crystal; symmetry; system; theory; remark; result
Sc6PdSi2(10-10) surface; P-62m, no. 189; film thickness 18.9 Å; DFT (PBEsol); -; computed band gap 0.0 eV
TaWMo3N5; P3m1, no. 156; Ta_W^× center, 40-site supercell; OFR2; -; D(E) averaged from about 0.4 eV below to about 0.4 eV above EF 0.457 states/eV per atom
Ga3B2P5; R3m; Zn substituting for Ga (site 3 of 3), 1 in 9; DFT (PBEsol); doubtful; "total spin magnetic moment of the cell 0.044 μB; largest local magnetic moment (spin contribution) 0.007 μB"
PtAgBi2(10-10) surface; P-3m1, no. 164; film thickness 3.8 Å; DFT (r2SCAN); -; D(E) averaged from about 0.2 eV below to about 0.2 eV above EF 0.253 states/eV per atom
Fe2Pt2PdNi; Cm; (010) surface, 7.6 Å film; DFT (PBEsol); -; "D(E) averaged from about 0.2 eV below to about 0.2 eV above EF 1.043 states/eV per atom; near-EF spin polarization -54.62 %; largest local magnetic moment (spin contribution) 3.218 μB"
B20 cobalt monosilicide; -; -; HSEsol; -; "computed largest gap near EF 0.205 eV; computed occupied-unoccupied gap 0.000 eV"
Zr2TiAl3(10-10) surface; P6_3/mmc, no. 194; film thickness 14.0 Å; hybrid DFT (HSE06); -; computed band gap 0.0 eV
PbVAsO6; P312, no. 149; -; r2SCAN+rVV10; -; formation energy from the elements -1.8 eV/atom
V2Ru2Ga(010) surface; Cmcm, no. 63; film thickness 10.6 Å; r2SCAN+SOC; -; D(E) averaged from about 0.2 eV below to about 0.2 eV above EF 0.950 states/eV per atom
Ba9LaAu4Bi2; P1; close pair; hybrid DFT (HSE06); -; computed occupied-unoccupied gap 0.000 eV
GeSiC3; R-3m, no. 166; -; hybrid DFT (HSE06); -; "computed largest gap near EF 0.789 eV; computed occupied-unoccupied gap 0.789 eV"
La3Y3ScSe8; R-3m, no. 166; Sc_Se^× center (5-fold site), vs. pure elements, 30 atoms/cell; DFT (PBEsol); -; defect formation enthalpy ΔHf 3.7 eV
PdSnS; Pca2_1, no. 29; -; DFT (PBEsol); -; volume per atom 19 Å3/atom
MgSc2Sn; P4/mmm, no. 123; Mg_Sc^× center, 32-site supercell; DFT (r2SCAN); -; D(E) averaged from about 0.4 eV below to about 0.4 eV above EF 0.851 states/eV per atom
Ti3VTe6; R-3, no. 148; v_Ti^× center (6-fold site), 30-site supercell; DFT (r2SCAN); -; "D(E) averaged from about 0.4 eV below to about 0.4 eV above EF 0.518 states/eV per atom; near-EF spin polarization 57.72 %; total spin magnetic moment of the cell 11.46 μB; largest local magnetic moment (spin contribution) 2.517 μB"
LiDySe2(11-20) surface; R-3m, no. 166; film thickness 4.0 Å; EV93; -; E_vac − E_CBM 4.6 eV